Calculated properties

| compound | symmetry | case | functional | Seebeck coefficient at 300 K and a carrier concentration of 1e+18 cm⁻³ [μV K⁻¹] | Seebeck coefficient at 300 K and a carrier concentration of 1e+19 cm⁻³ [μV K⁻¹] | Seebeck coefficient at 300 K and a carrier concentration of 1e+20 cm⁻³ [μV K⁻¹] |
|---|---|---|---|---|---|---|
| ZnSeO4 | Cmcm | electrons | r2SCAN + spin-orbit coupling | -374 | -186 | -55 |